With DFT-HSE06, we obtain for Sn4PbGeS2Te4 (space group Cm) a computed energy gap of 0.36 eV.
With DFT (LDA), we obtain for AgCu5 (space group P4/mmm) (+1.5% uniaxial strain along [110]) a computed energy gap of 0.00 eV.
With optPBE-vdW, we obtain for SnMoSe4 (space group Cm) a computed energy gap of 0.00 eV.
With DFT-HSE06, we obtain for NaLi2MoF6 (space group R-3) (+3% [0001] uniaxial strain, lateral dimensions fixed) a computed energy gap of 4.46 eV.
With DFT-HSE06, we obtain for RbCsMgCl4 (space group I4mm) a computed energy gap of 6.22 eV.
With DFT-HSE06, we obtain for Na2YScSe2S2 (space group P2/m) a computed energy gap of 2.67 eV.
With DFT (LDA), we obtain for Mg2ZnN2 (space group C2/m) a computed energy gap of 0.62 eV.
With DD-r2SCANH, we obtain for KLiF2 (space group R-3m) a computed energy gap of 11.79 eV.
Calculations on Na2VI3F (space group Immm) with DFT-HSE06 yield a computed energy gap of 2.61 eV.
Calculations on alpha-CdSO4 (space group Pmn21) with DFT-HSE06 yield a computed energy gap of 5.25 eV.
With DFT-HSE06, we obtain for PbCd3Te4 (space group Cm) a computed energy gap of 1.36 eV.
With DFT-HSE06, we obtain for B3N2P (space group P3m1) a computed energy gap of 0.67 eV.